Compound, Symmetry, Functional, Density of states within about 0.2 eV of the Fermi level [states/eV per atom]
Zr₃Ni₂Ga, P4/mmm, BEEF-vdW, 0.922
SbGa₃NAs₃, Pm, rSCAN, 0.109